We ran PET-OMAD-S (machine-learned potential) on NbAlO₄ (F4̄3m, cubic) and found that its volume is 23.7 Å3/atom.
We ran r2SCAN+rVV10 on Cd6S3SeTe2 (P3m1) (remark: doubtful: the gap is so narrow that the bands may be inverted) and found that its CBM effective mass is 0.10 m0.
We ran PET-MAD-S 1.6 (machine-learned potential) on Tl6Si5 (R-3c) and found that its volume is 25.9 Å3/atom.
We ran DFT-PBEsol on chalcopyrite GaAgSe₂ (I4̄2d, tetragonal) (+2.4% uniaxial strain along [110]) and found that its minimum optical phonon frequency ω_min at the Γ point (imaginary modes negative) is 23.77 cm-1.
When Hg₂CdBeTe₄ (P4̄2m, tetragonal) is calculated with PET-OMAD-S+D3(BJ) (machine-learned potential), the B0 is 50 GPa.
We ran DD-r2SCANH on monoclinic WZnO₄ (-2.4% uniaxial strain along [001]) and found that its calculated minimum direct band gap is 5.107 eV.
When Al₈Pt₃Hg (Pm3̄m, cubic) is calculated with OFR2, the volume is 17.7 Å3/atom.
When LaSc (P6̄m2, hexagonal) is calculated with PET-OMat-S (machine-learned potential), the volume is 30.7 Å3/atom.
When Cu₂Ni₃La (P6/mmm, hexagonal) (+2.4% biaxial strain in the (0001) plane) is calculated with r2SCAN+SOC, the D(E) averaged from about 0.2 eV below to about 0.2 eV above EF is 0.560 states/eV per atom, the ΔE vs. the undeformed cell is 11.92 meV atom⁻¹ and the average in-plane stress (tensile positive) is 5.284 GPa.
When AlZn₂La₃Mg₃ (P6̄2m, hexagonal) is calculated with DFT-HSE06, the calculated bandgap is 0.00 eV.
We ran DFT-r2SCAN on GaAl₂Zn₃Y₆ (Immm, orthorhombic) and found that its volume is 23.0 Å3/atom.
We ran DFT (LDA) on α′-Ag3In (Pm-3m) (+3.6% shear strain between [110] and [001]) and found that its minimum optical phonon frequency ω_min at the Γ point (imaginary modes negative) is 98.12 cm-1.
When Zn₃Hg₃Cd₂S₈ (P3m1, trigonal) is calculated with PET-MAD-S 1.6 (machine-learned potential), the volume is 23.4 Å3/atom.
We ran DFT-r2SCAN on BiRhTi (F4̄3m, cubic) and found that its ΔHf is -0.60 eV/atom.
We ran PBEsol+D3(BJ) on HgLi₄P₂ (R3̄m, rhombohedral) (remark: without LO-TO splitting) and found that its highest optical phonon frequency at Γ is 457 cm-1.
When Si₄GeSn₃ (Pmm2, orthorhombic) (at 2 GPa) is calculated with DFT-r2SCAN (remark: doubtful: the gap is so narrow that the bands may be crossed or inverted), the calculated bandgap is 0.06 eV.
We ran DFT-HSE06 on cubic GaFeMn₂ (-1% biaxial strain in the (001) plane) (remark: doubtful) and found that its ΔE vs. the undeformed cell is 0.944 meV atom⁻¹ and its average in-plane stress (tensile positive) is -0.646 GPa.
When SnGdC (P4/nmm, tetragonal) (on the lattice of GdSnO) is calculated with DFT-r2SCAN (remark: without LO-TO splitting), the highest optical phonon frequency at Γ is 451 cm-1.
We ran r2SCAN+D3(BJ) on SnTiTe₄ (P3m1, trigonal) and found that its D(E) averaged from about 0.2 eV below to about 0.2 eV above EF is 0.428 states/eV per atom.
When BeMgGe₂P₄ (I4̄, tetragonal) (-1% biaxial strain in the (110) plane) is calculated with DFT-r2SCAN, the calculated bandgap is 1.38 eV.
We ran r2SCAN+D4 on ZnCdS₂ (Cm, monoclinic) (remark: doubtful: it includes the strain energy of another functional's geometry) and found that its ΔHf is -0.94 eV/atom.
When AlZn₂ (P3̄m1, trigonal) is calculated with DFT-PBEsol, the resistivity ρ at 300 K is 5.5 μΩ·cm.
We ran PET-OMat-S+D3(BJ) (machine-learned potential) on LiAgB2S4 (I-4) and found that its B0 is 88 GPa.
When RuZr₃ (Immm, orthorhombic) is calculated with optB88-vdW, the D(E) averaged from about 0.2 eV below to about 0.2 eV above EF is 1.015 states/eV per atom and the ⟨vF⟩ is 3.498 10⁵ m/s.
We ran evGW0@r2SCAN on RuOsCaO₆ (P312, trigonal) (on the lattice of SrOsRuO6) and found that its calculated minimum direct band gap is 0.468 eV.
When GaInSeTe (P3m1, trigonal) (-0.5% biaxial strain in the (0001) plane) is calculated with r2SCAN+D3(BJ), the a-axis length is 4.020 Å, the lattice parameter c is 17.07 Å, the ρ is 5.438 g cm⁻³, the ⟨dNN⟩ is 2.624 Å, the shortest Se nearest-neighbour distance is 2.548 Å and the maximum first-shell bond length around selenium is 2.644 Å.
We ran PET-OMAD-S (machine-learned potential) on Ga₃AgP₂Se₂ (P4̄m2, tetragonal) and found that its volume is 22.1 Å3/atom.
We ran DFT-HSE06 on Rh₄Zr₄Zn₃Mg (I4mm, tetragonal) and found that its volume is 16.7 Å3/atom.
We ran PET-MAD-S 1.6 (machine-learned potential) on Cd₂Pb₄Se₅Te (P3̄m1, trigonal) (+1.5% biaxial strain in the (0001) plane) (remark: without LO-TO splitting) and found that its highest optical phonon frequency at Γ is 150 cm-1.
When MoN (P6₃/mmc, hexagonal) (+1.5% uniaxial strain along [0001]) is calculated with DFT-r2SCAN, the D(E) averaged from about 0.2 eV below to about 0.2 eV above EF is 0.353 states/eV per atom, the ΔE vs. the undeformed cell is 4.714 meV atom⁻¹ and the uniaxial stress (+ tensile, − compressive) is 10.06 GPa.
When LiYS₂ (P2/m, monoclinic) is calculated with DFT-PBEsol, the minimum optical phonon frequency ω_min at the Γ point (imaginary modes negative) is 96.77 cm-1, the average high-frequency dielectric constant is 5.404 and the static refractive index n(0) averaged over directions is 2.325.
When BaCuP (P63/mmc) is calculated with DFT (LDA), the D(E) averaged from about 0.2 eV below to about 0.2 eV above EF is 0.216 states/eV per atom.